With PW91, we obtain for the (11-20) surface of WC-type MoN (P-6m2) (7.2 Å film) (remark: doubtful: it includes the strain energy of another functional's geometry) a surface energy per unit area of 1.92 J m-2.